Compound & Symmetry & Case & Functional & Remark & Result & expt. \\
\hline
ordered Hf0.75Zr0.25C & R-3m & -2.25% strain along the [0001] axis, no transverse cell relaxation & PBE & - & density of states within about 0.2 eV of the Fermi level 0.139 states/eV per atom; energy relative to the unstrained cell 9.550 meV/atom; uniaxial stress, positive in tension -10.58 GPa & - \\
Ag2AuAsCl6 & Fm-3m & - & r2SCAN+D3(BJ) & - & density of states within about 0.2 eV of the Fermi level 0.114 states/eV per atom & - \\
Cu2NI & P-4m2 & - & PBEsol & - & density of states within about 0.2 eV of the Fermi level 0.704 states/eV per atom; mean Fermi velocity 3.122 10⁵ m/s & - \\
yttrium monochloride & R-3m & - & rev-vdW-DF2 & - & density of states within about 0.2 eV of the Fermi level 1.646 states/eV per atom; mean Fermi velocity 0.924 10⁵ m/s & - \\
Cu3Se2 & Cmm2 & - & r2SCAN & - & density of states within about 0.2 eV of the Fermi level 0.843 states/eV per atom & - \\
SRO & I4/mcm & - & PBE & - & density of states within about 0.2 eV of the Fermi level 0.437 states/eV per atom; spin polarisation near the Fermi level -36.01 %; largest spin moment on one atom 1.315 μB & SrRuO3 (perovskite, Pnma): ordered moment = 1.4 μB (for Ru, neutron diffraction) \\
Si5CGe4 & R3m & +3% uniaxial strain along [1-100] & r2SCAN & - & density of states within about 0.2 eV of the Fermi level 0.043 states/eV per atom; energy relative to the unstrained cell 7.059 meV/atom; uniaxial stress, positive in tension 3.773 GPa & - \\
Pd2CoSi6 & I4/mmm & in the CoNi2Si6 lattice & PW91 & - & density of states within about 0.2 eV of the Fermi level 0.111 states/eV per atom & - \\
MoTi4C5 & R-3m & +0.5% [0001] uniaxial strain & rev-vdW-DF2 & - & density of states within about 0.2 eV of the Fermi level 0.253 states/eV per atom & - \\
NiHfSi2 & Pmma & under 12 GPa pressure & r2SCAN & - & density of states within about 0.2 eV of the Fermi level 0.393 states/eV per atom & - \\
PtCo4Ge & P-6m2 & - & LAK & - & density of states within about 0.2 eV of the Fermi level 0.868 states/eV per atom; spin polarisation near the Fermi level -66.39 %; largest spin moment on one atom 2.054 μB & - \\
Heusler FeCo2In & Fm-3m & - & r2SCAN & doubtful & density of states within about 0.2 eV of the Fermi level 0.527 states/eV per atom; spin polarisation near the Fermi level -36.45 % & - \\
NiRuSi2 & P4/mmm & - & r2SCAN & - & density of states within about 0.2 eV of the Fermi level 0.294 states/eV per atom & - \\
SnRuSr2O6 & I4/m & +4.5% [110] uniaxial strain & PBE & - & density of states within about 0.2 eV of the Fermi level 0.397 states/eV per atom; spin polarisation near the Fermi level -99.57 %; largest spin moment on one atom 1.360 μB & - \\
ZrBaSb6 & C2/m & (001)-plane biaxial strain: -2.4% & RPBE & - & density of states within about 0.2 eV of the Fermi level 0.322 states/eV per atom & - \\
Ni2Co2GeSi3 & Pm & - & PBEsol & - & density of states within about 0.2 eV of the Fermi level 0.344 states/eV per atom & - \\
Al3CuHf2 & Cm & - & PBE & - & density of states within about 0.2 eV of the Fermi level 0.357 states/eV per atom & - \\
ordered Hg3P0.5As0.5 & P-6m2 & - & LDA & - & density of states within about 0.2 eV of the Fermi level 0.447 states/eV per atom & - \\
FeNi3Si2 & P-3m1 & on the lattice of PdNi3Si2 & PBEsol & - & density of states within about 0.2 eV of the Fermi level 0.785 states/eV per atom; spin polarisation near the Fermi level -19.52 %; largest spin moment on one atom 1.755 μB & - \\
WGeSi & I4mm & -3% biaxial strain in the (001) plane, other dimensions held & PBE & - & density of states within about 0.2 eV of the Fermi level 0.166 states/eV per atom; mean Fermi velocity 5.359 10⁵ m/s & - \\
VReS2Te2 & P-6m2 & +3% biaxial strain in the (0001) plane & LDA & - & density of states within about 0.2 eV of the Fermi level 0.602 states/eV per atom & - \\
Nb2CaPbO6 & P4/mmm & - & LDA (VWN) & - & density of states within about 0.2 eV of the Fermi level 0.334 states/eV per atom & - \\
CuPt-ordered In0.5Ga0.5Sb & - & - & PBE & doubtful & density of states within about 0.2 eV of the Fermi level 0.028 states/eV per atom & - \\
BaInH3 & Pm-3m & - & PBE & - & density of states within about 0.2 eV of the Fermi level 0.391 states/eV per atom & - \\
gallium(III) arsenide & Fm-3m & in the InAs lattice & PW91 & - & density of states within about 0.2 eV of the Fermi level 0.683 states/eV per atom; mean Fermi velocity 8.482 10⁵ m/s & - \\
PdNi & R-3m & -1% biaxial strain in the (0001) plane & LDA & - & density of states within about 0.2 eV of the Fermi level 1.638 states/eV per atom; mean Fermi velocity 2.941 10⁵ m/s; spin polarisation near the Fermi level -69.05 %; largest spin moment on one atom 0.736 μB; energy relative to the unstrained cell 3.327 meV/atom; mean in-plane stress, positive in tension -4.268 GPa & - \\
MnFePd6 & P4/mmm & - & PBE & - & density of states within about 0.2 eV of the Fermi level 0.738 states/eV per atom; spin polarisation near the Fermi level -24.38 %; largest spin moment on one atom 3.901 μB & - \\
HfZrTa2Si4 & Pm & - & PBEsol & - & density of states within about 0.2 eV of the Fermi level 0.401 states/eV per atom & - \\
NbHfO4 & P-4m2 & in the HfTiO4 lattice & r2SCAN & - & density of states within about 0.2 eV of the Fermi level 0.676 states/eV per atom & - \\
SnZnY & Imma & - & RPBE & - & density of states within about 0.2 eV of the Fermi level 0.581 states/eV per atom & - \\
Os3Si & Fm-3m & - & MS2 & - & density of states within about 0.2 eV of the Fermi level 1.270 states/eV per atom; mean Fermi velocity 2.875 10⁵ m/s & - \\
PtSeTe & P3m1 & - & rSCAN & - & density of states within about 0.2 eV of the Fermi level 0.303 states/eV per atom; mean Fermi velocity 5.458 10⁵ m/s & - \\